Computed values

crystal	symmetry	system	theory	remark	result
β-Si3N4	P63/m	C on Si's site next to interstitial H, net spin 1 μB at charge -2 and 0 μB at charge -3, in a metastable form at charge -3	DD-r²SCAN + one-dimensional multiphonon theory with HSE06 coupling	it has rearranged away from the named sites; one charge is never the lowest (negative U); from an extrapolated curve; other routes probably dominate; depends on where the coupling is taken; such values missed their lab check badly, and real capture can be far faster	direct MPE hole capture cross section at 300 K (initial charge -3) 6e-23 cm²
gaseous CFBrI2⁻	-	doublet, anion of: bromofluorodiiodomethane	ωB97X-D3(BJ)	-	R_C–F 1.344 angstrom; R_C–Br 1.974 angstrom; shortest center-to-ligand C-I distance 2.203 angstrom; longest centre–ligand distance r_max(C–I) 2.633 angstrom; Br–C–F angle 107 degrees; smallest Br–C–I bond angle 109 degrees
decomposition of adsorbed CCCHCO to adsorbed CHCO and adsorbed C2 on the Mo(110) surface	-	-	RPBE//rev-vdW-DF2	-	barrier height from the adsorbed reactant to the transition state 0.75 eV
reaction of [Co(H2O)6]³⁺ with C2H3N3 in water to yield [Co(C2H3N3)(H2O)5]³⁺ and H2O	-	ligand, in any protonation state: 1,2,4-triazole	LC-ωPBE-D3(BJ)/SMD//B3LYP-D4 with no outer waters	the same calculation in ωB97M-V/SMD missed its lab check; the method's mean absolute error on like measurements is 8.8 log units	log10 of the stability constant at 25 °C 9.6
loss of SiH from cyclo[C(CH3)(SiH)CHCHCHCH](a) to give MeCp(a) + SiH(a) on PtSi (Si-terminated (011) surface, cell edges b < a < c)	-	-	RPBE//rev-vdW-DF2	-	barrier height from the adsorbed reactant to the transition state 0.47 eV
diamond cubic Si	Fd-3m	interstitial Cu, net spin 0 μB at charge +1 and 1 μB at charge 0	DD-r²SCAN	from an extrapolated curve; such barriers missed their lab check, and real ones can be far lower	classical electron trapping barrier from configuration-coordinate potential energy curves, defect charge +1 before capture 1.41 eV
clean (10-10) surface of AlN	-	surface Al atom (bonded to 3 N, and to Cl of the adsorbate; 0.1 Å below the adsorbate-free surface's top heavy atom) beside reacted SiH2Cl2 (split into ClH2Si (on Al and N) and Cl (on Al)), surface coverage 1.08 nm⁻²	r²SCAN ΔSCF on r²SCAN+rVV10 geometries	its lab check passed, but had no case like this; its calibration, in a metal, may not carry over; other products may be lower	aluminum 2p3/2 ionisation energy referred to the adsorbate-free surface's vacuum level after calibration against a single measured line 78.01 eV
In-Ga-Zn oxide (amorphous, 1:3:2 metal atomic ratio)	-	O atom (of those within 4 Å) whose 1s level changes most at interstitial H (charge -1)	r²SCAN ΔSCF	not checked against measurements; a learned potential made the glass; without the cell's charged background, about 0.2 eV higher per unit of positive charge; some sites aren't minima in HSE06; some sites include a lasting rearrangement of the glass; most sites probably have a lower form	ΔEB(O 1s) relative to the O average in the defect-free film (mean of 20 sites) -0.24 eV; O 1s core-level binding energy shift relative to the O average in the defect-free film (minimum over 20 sites) -1.07 eV; O 1s chemical shift with respect to the average O 1s binding energy in the defect-free film, highest of 20 sites 0.32 eV; chemical shift of the O 1s binding energy with respect to its average in the defect-free film, averaged over the 7 O atoms bound to 2 Ga and 1 Zn -0.02 eV; site-averaged O 1s CLS in 1 In + 1 Ga + 1 Zn coordination (4 sites, site BE minus mean O BE in the defect-free film) -0.58 eV; site-averaged O 1s CLS in 1 In + 1 Ga + 2 Zn coordination (3 sites, site BE minus mean O BE in the defect-free film) -0.41 eV
m-ZrO2(-111) surface hydroxylated with 4.5 bridge-bonded OH per nm²	-	reaction (O)2Zr(NEtMe)2* + H2O → (O)2Zr(NEtMe)(OH)* + HNEtMe (co-reactant's ligand exchange; following O-H* + Zr(NEtMe)4 → O-Zr(NEtMe)3* + HNEtMe and then O-H* + O-Zr(NEtMe)3* → (O)2Zr(NEtMe)2* + HNEtMe; the grafted Zr is bonded to four O of the surface), 1.33 nm² surface cell	rev-vdW-DF2//r²SCAN+rVV10	r2SCAN+rVV10 missed its lab check on barriers; the reference surface relaxed to a lower form	reaction barrier starting from an intermediate, E_act 0.22 eV; ΔETS with reactants at infinite separation as reference -1.06 eV; backward barrier from an intermediate 0.27 eV; overall reaction barrier, maximum energy rise from any state to a subsequent state, including product desorption 2.04 eV
gas-phase dissociative electron attachment e⁻ + OiPr → iPr + O⁻	-	parent molecule: isopropoxyl radical	ωB97M-V//ωB97X-D3(BJ)	not checked against measurements	thermochemical threshold at 0 K 2.50 eV
wurtzite GaN doped with 8.33% Lu on the cation sites	-	(0001) layer biaxially strained by -2%, one Ga44Lu4N48 quasirandom cell, no configurational averaging	r²SCAN+rVV10	not checked against measurements	static dielectric constant in the c-plane, strain-clamped 9.38; static dielectric constant along c at fixed strain 10.70
InAl7N8	Cm	zirconium on the indium site (ZrIn), atomically ordered alloy	r²SCAN	-	shortest Zr–N separation, defect charge +1 2.03 angstrom; zirconium displacement from the lattice site in the +1 charge state 0.05 angstrom; shortest Zr–N separation, defect charge 0 2.05 angstrom; zirconium displacement from the lattice site in the 0 charge state 0.14 angstrom
amorphous In-Zn-O with In:Zn = 1:1	-	O atom (bonded to 2 In and 2 Zn; 3.01 Å from the defect) at interstitial H (charge -1; as a hydroxyl; nearest metals Zn at 2.3 Å, In at 2.5 Å, In at 2.6 Å, In at 2.8 Å and In at 2.8 Å)	HSE06 on r²SCAN geometries	such values missed their lab check; a learned potential made the glass; metals trap two of the electrons, and in HSE06 such forms are almost never as stable as charge +1; includes a lasting rearrangement of the glass	¹⁷O quadrupole coupling C_Q (eQV_zz/h) 3.72 MHz
gaseous CH2I	-	name: iodomethyl radical	binary-encounter-Bethe (BEB) theory on Hartree-Fock orbitals with an ωB97M-V threshold	not checked against measurements	10 eV total electron ionisation (EI) cross-section 0.205 Å²; 12 eV total electron ionisation (EI) cross-section 0.973 Å²; 15 eV total electron ionisation (EI) cross-section 2.25 Å²; 20 eV total electron ionisation (EI) cross-section 4.15 Å²; 30 eV total electron ionisation (EI) cross-section 6.43 Å²; 50 eV total electron ionisation (EI) cross-section 7.88 Å²
Al(C2H5)Cl2* dissociation into AlCl2* and C2H5* on the Al/Ir-terminated IrAl(110) surface	-	-	harmonic transition-state theory on rev-vdW-DF2	this method missed its lab check on barriers; an earlier saddle may be higher	log10 of the forward rate constant in s⁻¹ at 200 °C 10.3; log10 of the forward rate constant in s⁻¹ at 300 °C 10.6; log10 of the forward rate constant in s⁻¹ at 400 °C 10.8; common logarithm of the rate constant of the back reaction in s⁻¹ per site, at 300 °C and unit coverages 8.0; log10 of the reactive sticking coefficient at 300 °C 0.0
model SiOCH: methylated a-SiO2, 2.8 Si-CH3 nm⁻², 1.4 OH nm⁻²	-	reaction O-H* + Si2Cl6 → O-Si(SiCl3)Cl2* + HCl at a full inhibitor layer of (dimethylamino)trimethylsilane (bound by SiMe3(NMe2) + H* → SiC3H9* + C2H7N; 0.7 per nm²), surface cell area 1.45 nm², p = 10 Pa	transition-state theory on optB88-vdW//r²SCAN+rVV10	not checked against measurements; one patch of a glass that a learned potential made; the slab may have a lower form; with estimated vibrations	log10 of the net turnover frequency in s⁻¹ at 250 °C, neglecting competing reactions -8.5; log10 of the net turnover frequency in s⁻¹ at 400 °C, neglecting competing reactions -7.0; log10 of the net turnover frequency in s⁻¹ at 550 °C, neglecting competing reactions -6.0
vapor-phase elimination of atomic Cl from GaCl(NH3) to give Ga(NH3)	-	-	PBE0-D3(BJ)//ωB97X-D3(BJ)	not checked against measurements	energy required to break the bond at T = 0 K 4.74 eV
Si2H6 on clean Si0.5Ge0.5(100)-p(2×2) with buckled dimers	-	molecular adsorption, coverage 0.82 nm⁻²	RPBE-D3//r²SCAN+rVV10	the same calculation in r2SCAN+rVV10 missed its lab check; one random arrangement of the alloy; at best metastable, as a reacted form is lower in r2SCAN+rVV10	adsorption energy (negative if bound) -0.42 eV
Ru2Si	Pnma	silicon monovacancy (VSi)	r²SCAN	not checked against measurements; its lowest form is Ru vacancy plus Ru on Si's site	migration volume along b -0.7 Å3; harmonic transition state theory (hTST) attempt frequency for jumps along b 250 THz; absolute value of the imaginary vibrational frequency of the transition state for the hop along b 2.9 THz
ZrO2:(Lu,Ta) in the polar Pca2₁ phase, on 6.25% and 6.25% of cation sites respectively	-	zero stress, single Zr28Lu2Ta2O64 SQS, single domain, axis 1 ∥ long axis, axis 3 ∥ P (fluorite reference)	r²SCAN+rVV10	not checked against measurements	elastic stiffness coefficient c11 (Voigt notation) 370 GPa; elastic stiffness coefficient c22 (Voigt notation) 384 GPa; elastic stiffness coefficient c33 (Voigt notation) 371 GPa; elastic stiffness coefficient c23 (Voigt notation) 125 GPa; elastic stiffness coefficient c13 (Voigt notation) 109 GPa; elastic stiffness coefficient c12 (Voigt notation) 144 GPa
gas-phase dissociative ionization e⁻ + SnMe2Br → SnMeBr⁺ + CH3 + 2 e⁻	-	-	B2GP-PLYP-D3(BJ)//ωB97X-D3(BJ)	not checked against measurements	thermochemical threshold at 0 K 9.69 eV
1L MoS2, chlorine-for-sulfur substitution, 8.6 atoms/nm²	-	removal of one surface atom as MoCl5(g), 1.40 nm² surface cell	HSE06//r²SCAN+rVV10	not checked against measurements; a rebuilt layer, which a real surface needn't reach; an upper bound; its electronic state is in doubt	lowest removal energy found among the sites, with any ligands supplied by the surface 7.81 eV
gas-phase dissociative ionization e⁻ + Zr(OMe)4(CO) → Zr(OMe)4 + CO⁺ + 2 e⁻	-	-	B2GP-PLYP-D3(BJ)//ωB97X-D3(BJ)	not checked against measurements	thermochemical threshold at 0 K 14.13 eV
amorphous Ga-Zn-O with Ga:Zn = 2:1	-	O atom (bonded to 3 Ga and 1 Zn; to 2 Ga and 1 Zn without the defect; 3.06 Å from the defect) at an O vacancy holding one H (charge -1; as H on metal; the missing O was bonded to 2 Ga and 2 Zn; nearest metals Ga at 1.1 Å, Ga at 1.7 Å, Zn at 2.5 Å, Ga at 3.2 Å and Zn at 3.4 Å)	r²SCAN	not checked against measurements; a learned potential made the glass; metals trap two of the electrons, and in HSE06 such forms are almost never as stable as charge +1; includes a lasting rearrangement of the glass; without the cell's charged background, about 0.2 eV higher per unit of positive charge; with the core hole its sign may differ	initial-state O 1s core-level shift (CLS) from the mean O binding energy in the defect-free film -0.39 eV; initial-state O 1s core-level binding energy shift relative to the same atom in the defect-free structure -0.07 eV
amorphous Al2O3 with 7.2 OH/nm²	-	reaction Mo(cht)(CO)3 → Mo(cht)(CO)2* + CO (Mo(cht)(CO)3 = tricarbonyl(cycloheptatriene)molybdenum) at a full inhibitor layer of (dimethylamino)trimethylsilane (bound by SiMe3(NMe2) + H* → SiC3H9* + C2H7N; 2.7 per nm²), less one molecule per cell,, 1.11 nm² supercell	r²SCAN+rVV10	not checked against measurements; one patch of a glass that a learned potential made; the slab has a lower form	adsorbed-product state energy with respect to the isolated reactants -0.16 eV; E(separated products) − E(separated reactants) 0.13 eV
V_O in a-InGaZnO4 (cooling rate 270 K/ps)	-	S4 (168-atom structural model)	HISS + transition-state theory with r²SCAN prefactors	a learned potential made the glass; not checked against measurements; corrected for the glass's own relaxation	log10 D (cm²/s) at 100 °C, EF at the CBM, with trapping in charge state 0 -26.3; log10 D (cm²/s) at 200 °C, EF at the CBM, with trapping in charge state 0 -20.9; log10 D (cm²/s) at 300 °C, EF at the CBM, with trapping in charge state 0 -17.4; log10 D (cm²/s) at 400 °C, EF at the CBM, with trapping in charge state 0 -15.0
F-for-O substitution in amorphous In-Zn oxide with 1 In to every 5 Zn	-	at an O site with original Zn–O bonds of 1.98 and 2.01 Å and In–O bonds of 2.16 and 2.23 Å, EF at the CBM, referenced to ½F2 and ½O2	HSE06	a learned potential made the glass; not checked against measurements; one site in one model	E_f (q = +1) -1.02 eV
gaseous YBr2(NH2)⁺	-	doublet, cation of: amidodibromoyttrium	ωB97X-D3(BJ)	-	zero-point energy 0.695 eV; ω_min (harmonic) 52 1/cm; highest ν_harm 3547 1/cm
system of two uncharged Rb atoms in free space	-	lowest state found, classical two-body scattering using the repulsive portion of V(R), COM collision energy	scalar-relativistic ωB97M-V	not checked against measurements	σm at 100 eV 5.41 Å²; σm at 300 eV 3.10 Å²; σm at 1000 eV 1.55 Å²; σm at 3000 eV 0.814 Å²
amorphous Ta2O5 with 4.7 OH/nm²	-	reaction O-H* + Mo(PhEt)2 → O-Mo(PhEt)(PhEt·H)* (Mo(PhEt)2 = bis(ethylbenzene)molybdenum), 1.27 nm² supercell	HSE06-D3(BJ)//r²SCAN+rVV10	r2SCAN+rVV10 missed its lab check on barriers; a lower path may exist; crowded by its periodic images; one patch of a glass that a learned potential made; the slab has a lower form	energy barrier with respect to the adsorbed state 1.35 eV; ΔE‡ relative to the separated reactants -0.29 eV
CoSi2	Fm-3m	free-standing 3.07 nm thick (111) film, 30 atomic layers, both faces Si-terminated and cut 0.77 Å above the next Co layer, 300 K, current along [10-1], by projection on atomic spheres	r²SCAN	-	layer-resolved ballistic conductance fraction (layer 1 from the top, Si plane) 1.8 %; layer-resolved ballistic conductance fraction (layer 2 from the top, Co plane) 9.6 %; layer-resolved ballistic conductance fraction (layer 3 from the top, Si plane) 1.3 %; layer-resolved ballistic conductance fraction (layer 4 from the top, Si plane) 1.0 %; layer-resolved ballistic conductance fraction (layer 5 from the top, Co plane) 7.7 %; layer-resolved ballistic conductance fraction (layer 6 from the top, Si plane) 1.1 %
rutile TiO2	-	(100) film clamped to the lattice of RhO2, space group Pnn2, the ideal rutile cell's axes, single domain at 0 K and fixed strain	r²SCAN+rVV10 with PBEsol's Born charges and ε∞	this method missed its lab check; the cell is polar, so this may be a frozen ferroelectric's response; undoped rutile TiO2 comes out much too soft	Tr(ε_static)/3 127; static dielectric constant perpendicular to the film 149; a-axis static dielectric constant 149; static dielectric constant along b 127; total (ionic + electronic) dielectric constant in the c direction 106